Mg-decorated coherent Rh(111)/Ru(0001) interface, substituted for Rh at a distance of 3.3 Å from the interface, solute areal density 1/(0.75 nm²), lattice-matched with 1:1 surface cells at a relative rotation of 0°, Ru lattice strained -0.6% and -0.6% by DFT (r2SCAN) (remark: not checked against measurements; an idealized interface, with no sites tried inside the Ru) -> segregation energy from a substitutional site in bulk Rh (negative if bound) 0.01 eV
Zn at the Σ9 (221)[1-10] symmetric tilt grain boundary in fcc Rh, one solute atom per 0.87 nm² by DFT (PBEsol) (remark: the same calculation in r2SCAN missed its lab check) -> segregation energy from a substitutional site in bulk Rh (negative if bound) (most stable site) -0.12 eV
copper at the coincidence interface joining Rh(111) to a graphene bilayer, interfacial area of 0.81 nm² per solute, 13:16 surface-cell matching, rotated 13.9°, strains of -1.6% and -1.6% applied to the graphene by rev-vdW-DF2 (remark: not checked against measurements; an idealized interface, with no sites tried inside the graphene) -> segregation energy from a substitutional site in bulk Rh (negative if bound) (most stable site) -0.40 eV
Cr at the Rh/SiO2 coincidence phase boundary, (111) plane of Rh against the O-terminated (0001) plane of α-quartz SiO2, lowest-energy interstitial position, area per solute 0.81 nm², commensurate at 13:4 surface cells, twist angle of 13.9°, in-plane strains of -1.5% and -1.5% in SiO2 by DFT (r2SCAN) (remark: not checked against measurements; an idealized interface, with no sites tried inside the SiO2) -> segregation energy from a substitutional site in bulk Rh (negative if bound) -0.97 eV